{"compound": "lithium actinium arsenide Li3AcAs2", "space_group": "No. 12", "method": "PBEsol", "volume per atom [A^3/atom]": 20}
{"compound": "MgBe2Te3", "space_group": "Cc", "method": "PBEsol", "volume per atom [A^3/atom]": 25}
{"compound": "NbW4S5Se5", "space_group": "No. 8", "method": "r²SCAN+D3(BJ)", "volume per atom [A^3/atom]": 19}
{"compound": "Ag2SnFCl5", "space_group": "No. 107", "method": "r2SCAN", "remark": "doubtful: it relaxed to a cell whose proportions differ from the given one's by over 8%", "volume per atom [A^3/atom]": 29}
{"compound": "Y6Al2O", "space_group": "Fm-3m", "method": "r2SCAN", "volume per atom [A^3/atom]": 24}
{"compound": "Cs3Cl2Br", "space_group": "No. 164", "method": "PET-OMat-S+D3(BJ) (machine-learned potential)", "volume per atom [A^3/atom]": 44}
{"compound": "Hf2Nb2CN2", "space_group": "No. 44", "method": "PBEsol", "volume per atom [A^3/atom]": 13}
{"compound": "silver mercury gallium sulfide AgHg2GaS4", "space_group": "No. 121", "method": "HSE06", "volume per atom [A^3/atom]": 24}